First-principles data

r2SCAN+rVV10 gives K2SnBr4 [#18] a bulk modulus B0 of 16 GPa.